{"compound": "Zn6CdS7", "space_group": "No. 5", "system": "neutral interstitial Cu atom, relative to the pure elements, supercell of 28 atoms", "method": "r2SCAN+D3(BJ)-ATM", "remark": "doubtful: it includes the strain energy of another functional's geometry", "E_form [eV]": 3.10}
{"compound": "InGa2P2Sb", "space_group": "Imm2", "system": "(010) surface, 10.3 Å film", "method": "LDA", "remark": "doubtful: the gap is so narrow that the bands may be crossed or inverted", "theoretical bandgap [eV]": 0.10}
{"compound": "SnGeS2Se2", "space_group": "P21/m", "system": "In substituting for Sn, 1 in 4", "method": "r2SCAN+rVV10", "remark": "doubtful: the moment doesn't fit the electron count, so bands are partly filled on this k-mesh", "total spin magnetic moment of the cell [Bohr magnetons]": 0.778, "largest local spin magnetic moment μ_spin [Bohr magnetons]": 0.196}
{"compound": "Bi6In12Ag", "space_group": "No. 148", "method": "SevenNet-0 (machine-learned potential)", "remark": "doubtful: it relaxed to a cell whose proportions differ from the given one's by over 8%", "bulk modulus K [GPa]": 33}
{"compound": "SnIn4O8", "space_group": "No. 12", "system": "neutral O vacancy (next to 4 In), relative to the pure elements, supercell of 26 atoms", "method": "r2SCAN", "E_form [eV]": 3.93}
{"compound": "CsH2I(100)", "space_group": "No. 59", "system": "10.8 Å thin film", "method": "HSE06", "theoretical minimum vertical band gap [eV]": 4.936}
{"compound": "OsBa2H6", "space_group": "No. 225", "system": "neutral H vacancy, supercell size: 36 atoms", "method": "r2SCAN", "average displacement of first-nearest-neighbor atoms away from the defect site [Å]": 0.021, "maximum host-atom displacement [Å]": 0.021}
{"compound": "MnRhSe4", "space_group": "No. 2", "method": "r2SCAN+rVV10", "net magnetic moment μ [μ_B/atom]": 0.46}